Compound	Symmetry	System	Functional	Remark	Result	experiment
IrNi5Zn6	Cmmm	-	PBEsol	-	energy of formation -0.25 eV/atom	-
SnGe4Si	P1	neutral Sn-on-Ge antisite (site 3 of 8), 24-atom cell, from the pure elements	LDA	doubtful: it includes the strain energy of another functional's geometry	defect formation energy -0.01 eV	-
Ta6CoC3S6	C2/m	neutral S vacancy (site 2 of 2), 32-atom cell	r2SCAN+rVV10	-	density of states within about 0.4 eV of the Fermi level 0.277 states/eV per atom; spin polarisation near the Fermi level -10.80 %; net spin moment of the cell 3.838 μB; largest spin moment on one atom 1.824 μB	-
DyVO4	I41/amd	(110) surface, 7.6 Å film	PBEsol	-	net moment 0.83 μB/atom	-
tetragonal TlS	I4/mcm	-	HSE06	-	theoretical smallest direct gap 1.601 eV	TlS (α-NaFeO2 type, R-3m): optical gap 1.0 eV (normal conditions, approximate, optical absorption)
marcasite-type NiSe2 (001) surface	-	7.3 Å thick	PET-OMat-S (machine-learned potential)	-	surface energy 0.44 J/m2	-
CrYO4F	C2/m	neutral vacant oxygen site (site 1 of 3), 28-atom host supercell	HSE06	-	theoretical widest gap near the Fermi level 2.545 eV; theoretical gap between filled and empty levels 2.545 eV; net spin moment of the cell 2 μB; largest spin moment on one atom 1.503 μB	-
Cd3ZnS2Te2	Pmm2	neutral Te-on-Cd antisite (next to 4 S), 32-atom cell	CAM-B3LYP	-	theoretical widest gap near the Fermi level 3.474 eV; theoretical gap between filled and empty levels 3.474 eV; net spin moment of the cell 2 μB; largest spin moment on one atom 0.782 μB	-
LaSe2 (100) surface	Immm	8.6 Å thick	PET-MAD-S 1.6 (machine-learned potential)	-	surface energy 0.69 J/m2	-
GaIrV (10-10) surface	P-62m	6.2 Å thick	HISS	doubtful: the cells may be in different spin or electronic states, so their differences needn't come from the stated change	density of states within about 0.2 eV of the Fermi level 0.358 states/eV per atom	-
Ni3GeSi (11-20) surface	P-6m2	7.6 Å thick	r2SCAN+rVV10	-	work function 5.00 eV	-
GaV4GeC2	P-6m2	-	r2SCAN+D3(BJ)	-	density of states within about 0.2 eV of the Fermi level 0.487 states/eV per atom	-
Ge11Si	R3	neutral vacant silicon site, Si-rich limit, 48-atom supercell	LDA	doubtful: it includes the strain energy of another functional's geometry	defect formation energy 2.57 eV	-
Al6As5Sb	R3	tin-for-antimony substitution, on 1 of 4 sublattice sites	r2SCAN	-	lattice constant a 7.036 Å; lattice constant c 20.09 Å; mean distance from the doped site to its 4 nearest neighbours 2.607 Å; change in volume per atom 0.177 %	-
Mo3TaTi2 (110) surface	P4mm	6.7 Å thick	BEEF-vdW	doubtful: it includes the strain energy of another functional's geometry	surface energy 2.41 J/m2	-
Ti4MoAl3	P4/mmm	-	r2SCAN	-	lattice constant a 4.336 Å; lattice constant c 6.783 Å	-
ordered Mg0.4Cd0.6S0.8Se0.2	Imm2	-	r2SCAN+rVV10	doubtful: it includes the strain energy of another functional's geometry	energy of formation -1.14 eV/atom	-
NiZr4Ge (100) surface	I422	13.0 Å thick	HSE06	doubtful: it includes the strain energy of another functional's geometry	surface energy 2.09 J/m2	-
Zn5Cu4	I4/mmm	cadmium-for-zinc substitution (next to 6 Cu and 6 Zn), on 1 of 15 sublattice sites	LDA	doubtful: it includes the strain energy of another functional's geometry	substitution energy 0.75 eV	-
CrMn2Al	P4/mmm	(110) surface, 6.0 Å film	r2SCAN	doubtful	work function 4.84 eV	-
GeTe	P212121	sheet, 2 layers	rev-vdW-DF2	-	mean distance to the nearest neighbour 2.653 Å; height between the outermost atoms 9.461 Å; mean spacing of the layers 5.893 Å	-
HfZr2Zn3	P4/mmm	-	PET-OMat-S (machine-learned potential)	without LO-TO splitting	top optical phonon 190 cm-1	-
CaIn3Bi2	C2/c	-	r2SCAN	-	volume 29.4 Å³/atom	-
TaMoS2Se2	Pmc21	sheet, 1 layer	rVV10	-	energy of formation -0.76 eV/atom	-